Task: estimate the DFT (r2SCAN) result for an orthorhombic Y3MgN(101) slab (Imma).
Answer: surface energy 1.05 J/m2

Task: estimate the DFT (r2SCAN) result for orthorhombic Sr2SnO4 (Cmce).
Answer: density 5.71 g/cm³, energy above competing phases -10 meV/atom and cohesive energy 5.24 eV/atom

Task: estimate the r2SCAN+U result for monoclinic RbFeP2O7 (P2_1/c).
Answer: shear modulus 39 GPa and Young's modulus 97 GPa

Task: estimate the DFT (r2SCAN) result for the (01-1) surface of CuV2O6 (P-1).
Answer: surface energy 0.52 J/m2